With DFT-r2SCAN, we obtain for CaLaAl3O7 (space group P21) a hull distance of 10 meV/atom, a cohesive energy (E_coh) of 6.49 eV atom⁻¹ and a density of 3.93 g/cm³.
With DFT-r2SCAN, we obtain for GeV₄Te₄S₄ (space group F-43m, No. 216) a hull distance of 68 meV/atom, a cohesive energy (E_coh) of 4.11 eV atom⁻¹, a density of 4.86 g/cm³ and an E_form (SOC) of -0.767 eV atom⁻¹.